DFT results

* VIrPt2 (space group P4/mmm): r2SCAN E_form -0.47 eV per atom